Computed values

At the HSE06 level, the Hf_La–Va_La complex in A-type La2O3 (charge -3, spin 1/2, about C1 symmetry, nucleus: La with 7 O at 2.33 to 2.75 Å, 6.8 Å from the atom with the most spin) (remark: not fully relaxed; probably depends on the cell's size; the isotropic part lacks core polarization) shows a principal ¹³⁹La hyperfine coupling of smallest magnitude of 14.1 MHz, an intermediate-magnitude principal value of the ¹³⁹La hyperfine tensor of 14.6 MHz and a largest-magnitude principal value of the HFC tensor A(¹³⁹La) of 15.2 MHz.